Calculated properties

Task: estimate the ωB97M-V/SMD//B3LYP-D4 result for the third intermediate in the aqueous cleavage of the Si-O bond of SiF3-OSi(OSiH3)3 (a cluster model of SiO2) by water (3 further explicit waters, in pure water, associative path; at this point: adduct).
Answer: bond order (Wiberg) of the Si–O linkage to the departing fragment 0.39, intrinsic atomic orbital partial charge on the central silicon atom 2.02 e and partial charge on the leaving oxygen from intrinsic atomic orbital analysis -0.88 e

Task: estimate the r2SCAN+rVV10 result for a loss peak (mostly the Ge-H stretch of GeH bonded to three Ge) in the infrared difference spectrum (after less before, reacting groups only, field normal to the surface, 20 cm-1 line width) of the step SiH4(g) → SiH3* + H* (at two bonded surface atoms (bare Ge and bare Ge)) on Ge(110) slab with H atoms on the remaining surface sites (1.4 nm² cell) (remark: not checked against measurements; this method's intensities are noisy on Si and Ge, and weak ones by twofold or more; the product may have lower forms).
Answer: I$_{IR}$ lost per cell (one line of equal height) 11 km/mol

Q: What does transition-state theory on r2SCAN+rVV10 give for the reaction O-H* + Hf(NMe2)4 → O-Hf(NMe2)3* + HNMe2 (Hf(NMe2)4 = tetrakis(dimethylamido)hafnium) at a full inhibitor layer of hexanethiol (bound by HexSH + OH* → C6H13S* + H2O; 4.2 per nm²) on amorphous HfO$_2$ surface bearing 6.7 OH groups per nm² (1.19 nm² cell, gas at 10 Pa) (remark: not checked against measurements; a higher saddle may lie on the way; from a constrained structure, not a true saddle; one patch of a glass that a learned potential made; the top may be a constrained point on the way into the layer; with estimated vibrations)?
A: The log10(r$_{net}$ / s⁻¹) per site at 150 °C, competing reactions neglected is -33.0, the log10(r$_{net}$ / s⁻¹) per site at 250 °C, competing reactions neglected is -28.3 and the log10(r$_{net}$ / s⁻¹) per site at 350 °C, competing reactions neglected is -25.0.

Task: estimate the PBEsol on r2SCAN+rVV10 geometries result for substitutional Al on the Zr site with a paired O vacancy at the 180° domain boundary on the (100) plane in polar Pca2₁ ZrO$_2$ (with the tetragonal pattern kept and the polar layers in register, charge +1, defect at (0, 0, 0) and (0.25, -0.25, 0.25) of the non-polar parent's cell, 3-fold O site, one defect per 51 Å² of wall, wall moving with oxygen staying in its cation tetrahedron) (remark: not checked against measurements; depends on the cell's width).
Answer: domain-wall propagation barrier in the absence of the defect, at equal wall area 0.198 eV

Q: What does DFT (r2SCAN) give for an O vacancy near the interface of SiO2 on the polar faces of 4H-SiC (0.9 Å into the amorphous SiO2 from interface 1, the Si face, (0001), of 4H-SiC against SiO2, total charge +1, reaction: Si-H-Si → Si-Si + H on a nearby anion) (remark: one path at one site in one model; the products have a lower arrangement; not checked against measurements)?
A: The reverse barrier is 1.45 eV and the total-energy change from initial to final state is 0.96 eV.

Q: What does HISS give for oxygen interstitial (O_i) in a-In-Ga-Zn-O with In:Ga:Zn = 1:3:2 (at a site where it rests at charge 0 as a peroxide ion, with O bonded to Ga at 1.87 Å, Zn at 2.03 Å, and O bonded to Zn at 2.13 Å, In at 2.20 Å) (remark: a learned potential made the glass; not checked against measurements, and a related check on crystals missed; one site in one model; includes a lasting rearrangement of the glass)?
A: The trap depth E$_c$ − E$_t$ (0/2−) is 1.48 eV and the trap level E$_t$ − E$_v$ (0/2−) is 2.29 eV.

Q: What does hybrid DFT (HSE06) give for w-AlN:B with B at 25% of cation sites, filling adjacent (0001) cation layers successively (stress-free, Al36B12N48 cell, single domain) (remark: the same calculation in r2SCAN+rVV10 missed its lab check)?
A: The piezoelectric coefficient d$_{33}$ is 4.5 pm/V, the piezoelectric coefficient d$_{31}$ is -2.0 pm/V, the piezoelectric coefficient d$_{15}$ is -3.3 pm/V and the d33,f piezo coefficient of a clamped thin film (c-axis direction) is 3.39 pm/V.

Task: estimate the RPBE//rev-vdW-DF2 result for AlH(acac) adsorbed on Al-terminated RuAl(100) (acac: acetylacetonate) (remark: the same calculation in rev-vdW-DF2 missed its lab check).
Answer: formation energy relative to Al(s), CH$_4$(g), H$_2$O(g) and H$_2$(g) 4.12 eV